{"formula": "Au3Cu3Ga", "sg": "P63/m", "xc": "PET-OMat-S (machine-learned potential)", "V/N [Å³ per atom]": 15.1}
{"formula": "PbGe4O9", "sg": "C2", "case": "neutral H interstitial, 28-atom cell", "xc": "HSE", "computed maximum gap around the Fermi energy [eV]": 5.150, "computed HOMO-LUMO gap [eV]": 0.000}
{"formula": "CaLaRh4In2", "sg": "P-6m2", "case": "(11-20) slab, 9.1-Å-thick slab", "xc": "PET-OMAD-S (machine-learned potential)", "surface formation energy [J m-2]": 1.07}
{"formula": "ordered Ga0.75Al0.25N", "sg": "I-42m", "case": "neutral antisite aluminum on the gallium sublattice (site 1 of 2), calculated in a cell of 32 atoms", "experiment": "Ga0.75Al0.25N (alloy, amorphous): optical gap 4.1 eV (film, from transmission cutoff near 300 nm, UV-visible transmission)", "xc": "GGA-PBEsol", "computed maximum gap around the Fermi energy [eV]": 2.395, "computed HOMO-LUMO gap [eV]": 2.395}
{"formula": "Ga6N4PAs", "sg": "P3m1", "case": "substitutional tin impurity at the gallium site (site 5 of 6), 1 out of 18", "xc": "r²SCAN", "a [Å]": 3.451, "unit-cell parameter c [Å]": 17.07, "mean dopant–neighbour distance over the 4 closest atoms [Å]": 2.393, "relative variation of the volume per atom [%]": 1.881}
{"formula": "D019 WIr3", "case": "substitutional gold impurity at the iridium site, 1 out of 18", "xc": "MACE-MPA-0 (machine-learned potential)", "substitutional energy [eV]": 1.86}
{"formula": "MgAg6Al", "sg": "P4/mmm", "xc": "LDA", "DOS within ~0.4 eV of EF [states/eV per atom]": 0.284}
{"formula": "SnPo", "sg": "F-43m", "case": "(110) slab, 10.2-Å-thick slab", "xc": "HSE12", "remark": "doubtful: this k-mesh is coarse for a metal", "electron affinity χ [eV]": 4.05}
{"formula": "Y2Au2Pb", "sg": "P4_2/mnm", "case": "substitutional tin impurity at the lead site, 1 out of 8", "xc": "GGA-PBEsol", "substitutional energy [eV]": -0.38}
{"formula": "Rb2CrCl4", "sg": "I4/mmm", "case": "(100) slab, 5.0-Å-thick slab", "xc": "HSE12s", "computed band gap [eV]": 3.65}
{"formula": "AgInSe2", "sg": "R-3m", "case": "substitutional copper impurity at the indium site, 1 out of 7", "xc": "MS-B86bl", "remark": "doubtful: it includes the strain energy of another functional's geometry", "substitutional energy [eV]": 1.64}
{"formula": "WRu3Si2", "sg": "P4/mmm", "xc": "PET-OMat-S (machine-learned potential)", "bulk modulus [GPa]": 265}